Calculated properties

NiCoF₆ in R3̄ | r2SCAN+U | energy of the lowest non-ferromagnetic order relative to the ferromagnetic state: 13 meV per magnetic atom